H interstitial in amorphous In-Ti-O (In:Ti = 5:1), mean across sites | HSE06 hybrid DFT (remark: a learned potential made the glass; not checked against measurements; leaves out levels buried in the valence band, so may be too shallow; some of its traps are shallow in r2SCAN, and may ionise in a larger cell) | filled Kohn-Sham defect level relative to the conduction band minimum, charge -1, as a hydroxyl beside two trapped electrons: -1.00 eV
H-occupied O vacancy in amorphous In-Si oxide with In:Si = 14:1, averaged over 3 sites, each with 3 In neighbours | HSE06 hybrid DFT (remark: a learned potential made the glass; not checked against measurements; leaves out levels buried in the valence band; some of its traps are shallow in r2SCAN, and may ionise in a larger cell) | occupied KS defect level relative to the CBM, charge state -1: -0.57 eV
an O vacancy holding one H in amorphous Sn-Zn oxide (Sn:Zn = 1:2), mean over sites | HSE06 (relaxed in HSE06) (remark: a learned potential made the glass; not checked against measurements; leaves out levels buried in the valence band, so may be too shallow; some of its traps are shallow in r2SCAN, and may ionise in a larger cell) | occupied KS defect level relative to the CBM, charge state -1: -1.09 eV
oxygen vacancy in amorphous In–W–O (In:W = 14:1), mean across sites | r2SCAN meta-GGA (remark: a learned potential made the glass; probably too shallow; leaves out levels buried in the valence band, so may be too shallow; some of its traps are shallow in r2SCAN, and may ionise in a larger cell) | occupied KS defect level relative to the CBM, charge state 0: -0.41 eV
V_O defect in amorphous In-Ga-Sn oxide, In/Ga/Sn = 4/1/1, averaged over 4 O sites, each coordinated by 3 In | HSE06 hybrid DFT (remark: a learned potential made the glass; probably too shallow; leaves out levels buried in the valence band; some of its traps are shallow in r2SCAN, and may ionise in a larger cell) | occupied KS defect level relative to the CBM, charge state 0: -0.85 eV
O-vacancy defect in amorphous SnO$_{2}$, mean across sites | HISS (remark: a learned potential made the glass; leaves out levels buried in the valence band, so may be too shallow; some of its traps are shallow in r2SCAN, and may ionise in a larger cell) | occupied KS defect level relative to the CBM, charge state 0: -1.42 eV